At the HISS level, a Si dangling bond (backed by two Si and one O) near the interface of SiO2 on Si(001) (1.2 Å into the Si from interface 1, total charge 0, reaction: Si-H + H2O → Si-OH + H2) (remark: one path at one site in one model; not checked against measurements) shows an IS energy vs. isolated neutral passivated site + H2O(g) of -0.34 eV and an energy of the transition state with respect to a lone neutral passivated site and a free H2O molecule of 1.13 eV.
At the rev-vdW-DF2 level, the reaction CpH* → (Cp)* + H* on Si-terminated Mo3Si(110) shows a breaking C-H bond distance at the TS of 1.58 Å, an imaginary frequency of the transition state (magnitude, rigid slab) of 588 cm^-1, a net Bader charge of the adsorbate at the transition state of -0.78 e and a ΔE_ZPE‡ for the forward reaction of -0.14 eV.
According to r²SCAN+rVV10 with HSE06 band edges, silicon at an interstitial site in wurtzite CdS (remark: a lower state may be missing; a charge may not be stable) has a (+2/+1) defect level above the top of the valence band of 1.72 eV, a (+2/+1) defect level below the bottom of the conduction band of 0.51 eV, a (+1/0) defect level above the top of the valence band of 1.79 eV and a (+1/0) defect level below the bottom of the conduction band of 0.43 eV.
According to optB88-vdW//r²SCAN+rVV10, the reaction Si-H* + Mo(PhEt)2 → Si-Mo(PhEt)(PhEt·H)* (Mo(PhEt)2 = bis(ethylbenzene)molybdenum) on Si(100)-2×1:H, with a single H on every dimer atom (1.18 nm² cell) (remark: r2SCAN+rVV10 missed its lab check on barriers; a lower path may exist; a structure isn't fully relaxed; crowded by its periodic images; the saddle may be that of another motion) has a transition-state energy relative to the separated reactants of 0.41 eV.